DFT results

Formula  Space group  Functional  Remark  Result
LaMo$_{2}$O$_{8}$Rb$_{3}$  P2$_{1}$, #4  r2SCAN+U  the magnetic order is undecided  highest magnetic moment on any atom 0.41 Bohr magnetons; net magnetization 0.05 T; energetic preference for ferromagnetism over the lowest-lying alternative ordering -2.8 meV per magnetic atom
MoN$_{4}$WZn (11$\bar{2}$0)  R3m, #160  DFT-r2SCAN  -  E$_{vac}$ − E$_{VBM}$ 3.92 eV